Calculated properties

When a 2D slab of PbSb2Te4 is calculated with HSE06, the conduction band minimum below the vacuum level is 4.31 eV.